DFT results

At the DFT-PBEsol level, La2ScIn9 (space group P-3m1) shows a ΔE_f of -0.5 eV atom⁻¹.
According to SevenNet-0 (machine-learned potential), Sn3GeO4 (space group Cm) (remark: doubtful: it includes the strain energy of another functional's geometry) has a ΔE_f of -1.3 eV atom⁻¹.
According to HSE06@PBE, gallium(III) selenide (Ga2Se3) (space group Cc, no. 9) (lattice fixed to that of Ga2S3) has a calculated bandgap of 1.9 eV. In the lab, unstrained Ga2Se3 (α, sphalerite, F-43m) shows a band gap of 2.04 eV (indirect).
According to PW91, HfVS4 (space group P-3m1) (+2% biaxial strain in the (0001) plane) has a N(E) within ~0.4 eV of E_F of 0.425 states/eV per atom, a spin polarization near the Fermi level of 79.66 % and a maximum atom-resolved spin moment of 1.129 μB.
At the DFT-PBE level, Ba2NbO6Sc (space group Pmm2, no. 25) ((010) biaxial strain, ε = +2.4%) (remark: doubtful) shows a directional harmonic mean hole mass ⟨1/m_h*⟩⁻¹ of 1.696 m0.
According to MACE-MPA-0 (machine-learned potential), WTeO6 (space group Pmma) has a lowest zone-center optical phonon frequency (negative if imaginary) of -130.3 cm⁻¹.
At the vdW-DF level, MoS4Zr (space group P-6m2, no. 187) shows a mean atomic volume of 22 Å^3/atom.
At the DFT (r2SCAN) level, Co2Ge (space group Pnma) (remark: doubtful: it includes the strain energy of another functional's geometry) shows a ΔE_f of 0.0 eV atom⁻¹.
According to DFT-PBEsol, ordered Ge0.25Si0.75C (space group P3m1, no. 156) (uniaxial strain ∥ [0001]: -1.5%) has a CBM effective mass of 0.35 m0.
At the GW (G0W0 from PBE) level, Sn3SiO8 (space group R-3) shows a calculated minimum vertical band gap of 2.514 eV.
According to GFN1-xTB (tight binding), ordered Sn0.5Ge0.5 (space group P-3m1, no. 164) has a mean atomic volume of 28 Å^3/atom.
According to DFT-PBEsol, Ba2ZrPbO6 (space group P4/mmm) has a calculated bandgap of 0.5 eV.